We ran r²SCAN+rVV10 on monoclinic U2O3Cl4 [C2/m, no. 12] and found that its density is 5.49 g/cm3, its formation energy ΔEcp relative to the most competing phases is 46 meV atom⁻¹ and its E_coh is 5.57 eV per atom. When cubic HfVF6 [Fm-3m, no. 225] is calculated with r²SCAN+U, the density is 4.22 g/cm3 and the formation energy ΔEcp relative to the most competing phases is 0 meV atom⁻¹.